First-principles data

At the r2SCAN+D3(BJ) level, SnH₃Cl [Cmc2₁] shows a hole effective mass (harmonic mean over directions) of 1.591 m₀. At the rVV10 level, C₂H₉N₄O₄As [Cc] (remark: doubtful) shows a hole effective mass (harmonic mean over directions) of 4.291 m₀. At the DFT-PBEsol level, PbK₂Br₆ [I4/m] (remark: doubtful) shows a hole effective mass (harmonic mean over directions) of 1.468 m₀. According to rSCAN, SrMgLa2O5 [Immm] has a hole effective mass (harmonic mean over directions) of 1.551 m₀. At the rev-vdW-DF2 level, SnHf₂SSe₅ [P3m1] (ε_biax = +1% in the (0001) plane) shows a hole effective mass (harmonic mean over directions) of 0.285 m₀, an E(ε) − E(0) of 1.995 meV atom⁻¹ and a mean in-plane stress (negative in compression) of 1.316 GPa. At the GLLB-SC level, layered hexagonal MoMgN₂ shows a hole effective mass (harmonic mean over directions) of 0.450 m₀. According to SOGGA, CdZn5S6 [R3] (+4.5% uniaxial strain along [11-20], other dimensions held) has a hole effective mass (harmonic mean over directions) of 0.400 m₀. According to TASK, Mg₆SeS₂Te₃ [P31m] (ε_biax = +1% in the (0001) plane) (remark: doubtful) has a hole effective mass (harmonic mean over directions) of 0.607 m₀. At the PBEsol+D3(BJ) level, C₇H₇NO₂S₄ [P2₁/c] shows a hole effective mass (harmonic mean over directions) of 4.638 m₀. At the r2SCAN+D3(BJ) level, C₃H₁₂BN (trimethylamine borane) [R3m] (under an applied pressure of 3 GPa) (remark: doubtful) shows a hole effective mass (harmonic mean over directions) of 2.482 m₀. According to LMBJ, CsCl-type magnesia (under an applied pressure of 12 GPa) has a hole effective mass (harmonic mean over directions) of 1.181 m₀. At the rVV10 level, C2H12Ga2N2 [P21/c] (at 2 GPa) (remark: doubtful) shows a hole effective mass (harmonic mean over directions) of 2.200 m₀. According to r2SCAN+D4, cinnabar-type mercury oxide (ε_biax = -0.75% in the (101̄0) plane) (remark: doubtful) has a hole effective mass (harmonic mean over directions) of 1.725 m₀. According to DFT-PBEsol, AlInPAs [P3m1] (uniaxial strain ε = -1.5% along [11̄00]) has a hole effective mass (harmonic mean over directions) of 0.176 m₀, an E(ε) − E(0) of 1.649 meV atom⁻¹ and an applied uniaxial stress (σ > 0 for tension) of -1.385 GPa. At the DFT-r2SCAN level, gamma-silicon nitride (remark: doubtful) shows a hole effective mass (harmonic mean over directions) of 0.753 m₀. According to DFT-r2SCAN, Ag₂SrGeS₃Se [P2₁] has a hole effective mass (harmonic mean over directions) of 0.417 m₀. According to DFT (LDA), SnMgLi₂Se₄ [I4̄] has a hole effective mass (harmonic mean over directions) of 0.489 m₀. According to HLE17, C₆H₈As₂ [P2₁/c] (under an applied pressure of 2 GPa) has a hole effective mass (harmonic mean over directions) of 0.447 m₀. According to PBEsol+D3(BJ), S (sulphur) [P3₂21] has a hole effective mass (harmonic mean over directions) of 1.721 m₀. At the DFT-PBEsol level, AlKSe₂ [I4/mcm] (ε_biax = +2.4% in the (001) plane) (remark: doubtful) shows a hole effective mass (harmonic mean over directions) of 1.239 m₀. According to r2SCAN+D3(BJ), C10H5Cl2NO2 [P-1] (remark: doubtful) has a hole effective mass (harmonic mean over directions) of 5.165 m₀. At the DFT-PBEsol level, Mo₂AgScO₈ [P3̄m1] (remark: doubtful) shows a hole effective mass (harmonic mean over directions) of 8.650 m₀. At the r2SCAN+D3(BJ) level, C₄Cl₆ [C2/m] (remark: doubtful) shows a hole effective mass (harmonic mean over directions) of 2.181 m₀. At the optB88-vdW level, Pb₃O₄ (lead tetroxide) [Pbam] (ε_biax = +1% in the (001) plane) shows a hole effective mass (harmonic mean over directions) of 0.824 m₀.